Calculations on one impact of a neutral 25 eV He atom on pristine W(100) (incident along the normal, on a line that passes 1.87 Å from W at the top and 1.94 Å from W at the top, slab at 0 K) with r2SCAN molecular dynamics (remark: not checked against measurements; one trajectory, not a mean) yield an E_kin(reflected He) of 22.95 eV, a scattered He energy normalized to its incident energy of 91.8 %, an angle between the outgoing direction of the reflected He and the surface normal of 5 deg and a θ_scat of reflected He (measured from the incident direction) of 175 deg.